First-principles data

crystal, case, method, remark, pseudocubic short-axis length [angstrom], b_pc (a_pc ≤ b_pc ≤ c_pc) [angstrom], long-axis lattice parameter of the pseudocubic cell [angstrom]
"tetragonal (P42/nmc) HfO2 with Gd on 6.25% of the cation sites, Ce on 3.12% of the cation sites and compensating vacancies on 1.56% of the O sites", "stress-free, one quasi-random Hf29Gd2CeO63 cell", PBEsol, not checked against measurements, 5.088, 5.105, 5.157